Crystal & Space group & Case & Method & Work function Φ [eV] \\
\hline
Pd4Ni2Si3 & Amm2 & (010) surface, 21.2 Å film & DFT (PBE) & 4.58 \\